{"formula": "tetragonal Mo2As", "sg": "P4/nmm", "xc": "DFT (r2SCAN)", "root-mean-square Fermi velocity [10⁵ m/s]": 3.62, "plasma frequency along a [eV]": 2.98, "plasma frequency along b [eV]": 2.98, "plasma frequency along c [eV]": 0.67}
{"formula": "Ba2TiNb4O9", "sg": "P4/mmm", "xc": "DFT (r2SCAN)", "root-mean-square Fermi velocity [10⁵ m/s]": 3.75, "plasma frequency along a [eV]": 2.75, "plasma frequency along b [eV]": 2.75, "plasma frequency along c [eV]": 1.28}
{"formula": "tetragonal W4GeSi7", "sg": "P4mm", "xc": "DFT (r2SCAN)", "root-mean-square Fermi velocity [10⁵ m/s]": 7.64, "plasma frequency along a [eV]": 2.60, "plasma frequency along b [eV]": 2.60, "plasma frequency along c [eV]": 2.85}
{"formula": "rhombohedral Ag3Zn5Al3", "sg": "R3m", "xc": "DFT (r2SCAN)", "root-mean-square Fermi velocity [10⁵ m/s]": 8.76, "plasma frequency along a [eV]": 5.89, "plasma frequency along b [eV]": 5.89, "plasma frequency along c [eV]": 5.52}
{"formula": "cubic Be2Si", "sg": "Fm-3m", "xc": "DFT (r2SCAN)", "root-mean-square Fermi velocity [10⁵ m/s]": 6.24}
{"formula": "rhombohedral Ga5Sb2", "sg": "R-3m", "xc": "DFT (r2SCAN)", "root-mean-square Fermi velocity [10⁵ m/s]": 10.17, "plasma frequency along a [eV]": 7.16, "plasma frequency along b [eV]": 7.16, "plasma frequency along c [eV]": 6.89}
{"formula": "LiHf3N4", "sg": "Pm-3m", "xc": "DFT (r2SCAN)", "root-mean-square Fermi velocity [10⁵ m/s]": 10.29, "plasma frequency along a [eV]": 5.34, "plasma frequency along b [eV]": 5.34, "plasma frequency along c [eV]": 5.34}
{"formula": "tetragonal BiO2F", "sg": "P4/mmm", "xc": "DFT (r2SCAN)", "root-mean-square Fermi velocity [10⁵ m/s]": 5.80, "plasma frequency along a [eV]": 3.85, "plasma frequency along b [eV]": 3.85, "plasma frequency along c [eV]": 1.57}
{"formula": "cubic CaScHg2", "sg": "Fm-3m", "xc": "DFT (r2SCAN)", "root-mean-square Fermi velocity [10⁵ m/s]": 6.75, "plasma frequency along a [eV]": 5.33, "plasma frequency along b [eV]": 5.33, "plasma frequency along c [eV]": 5.33}
{"formula": "orthorhombic LiGe", "sg": "Cmcm", "xc": "DFT (r2SCAN)", "root-mean-square Fermi velocity [10⁵ m/s]": 11.26, "plasma frequency along a [eV]": 9.36, "plasma frequency along b [eV]": 3.57, "plasma frequency along c [eV]": 4.49}
{"formula": "β″-MgAl3", "xc": "DFT (r2SCAN)", "root-mean-square Fermi velocity [10⁵ m/s]": 13.68, "plasma frequency along a [eV]": 9.84, "plasma frequency along b [eV]": 9.84, "plasma frequency along c [eV]": 9.84}
{"formula": "tetragonal Sc5CN4", "sg": "I4/m", "xc": "DFT (r2SCAN)", "root-mean-square Fermi velocity [10⁵ m/s]": 4.16, "plasma frequency along a [eV]": 2.71, "plasma frequency along b [eV]": 2.71, "plasma frequency along c [eV]": 4.32}
{"formula": "hexagonal WP", "sg": "P-6m2", "xc": "DFT (r2SCAN)", "root-mean-square Fermi velocity [10⁵ m/s]": 7.48, "plasma frequency along a [eV]": 5.60, "plasma frequency along b [eV]": 5.60, "plasma frequency along c [eV]": 6.72}
{"formula": "monoclinic TaS2", "sg": "P2_1/m", "xc": "DFT (r2SCAN)", "root-mean-square Fermi velocity [10⁵ m/s]": 3.56, "plasma frequency along a [eV]": 1.92, "plasma frequency along b [eV]": 3.10, "plasma frequency along c [eV]": 1.28, "mean plasma frequency within the layers in r2SCAN [eV]": 2.58}
{"formula": "trigonal Ni3Zn2Ga", "sg": "P-3m1", "xc": "DFT (r2SCAN)", "root-mean-square Fermi velocity [10⁵ m/s]": 5.88, "plasma frequency along a [eV]": 6.55, "plasma frequency along b [eV]": 6.55, "plasma frequency along c [eV]": 6.37}
{"formula": "Cu3Au-type Pd3Sn", "xc": "DFT (r2SCAN)", "root-mean-square Fermi velocity [10⁵ m/s]": 3.81, "plasma frequency along a [eV]": 2.21, "plasma frequency along b [eV]": 2.21, "plasma frequency along c [eV]": 2.21}